Computed values

According to DFT (PBEsol), ordered Ba0.5Ca0.5Eu2 (space group P4/mmm, no. 123) (remark: without LO-TO splitting) has a highest Γ-point phonon frequency of 128 cm⁻¹.